Na₅HCl₄ (11-20) surface in R-3m, no. 166, 3.9 Å film
functional: DFT (r2SCAN)
surface energy: 0.34 J/m²

YNi₂Zn (001) surface in Pmma, no. 51, 6.5 Å film
functional: PET-OMat-S (machine-learned potential)
surface energy: 0.80 J/m²

InBr2 in Pnna, (001) surface, 10.3 Å film
functional: DFT (r2SCAN)
surface energy: 0.06 J/m²

LaYS3 in P21/m, (110) surface, 10.6 Å film
functional: r²SCAN+SOC
remark: doubtful: it includes the strain energy of another functional's geometry
surface energy: 0.76 J/m²

Cd₃ZnSe₃Te (010) surface in Cm, no. 8, 4.3 Å film
functional: r²SCAN+rVV10
remark: doubtful: it includes the strain energy of another functional's geometry
surface energy: 0.35 J/m²

Mg₂TaPt₃ (110) surface in P4/mmm, no. 123, 8.1 Å film
functional: hybrid DFT (HSE06)
remark: doubtful: it includes the strain energy of another functional's geometry
surface energy: 1.89 J/m²

zirconium titanate (110) surface in I4₁md, no. 109, 4.7 Å film
functional: DFT (PBEsol)
surface energy: 0.90 J/m²

VNi₂Ga (100) surface in I4/mmm, no. 139, 5.9 Å film
functional: HSEsol
remark: doubtful: it includes the strain energy of another functional's geometry
surface energy: 2.37 J/m²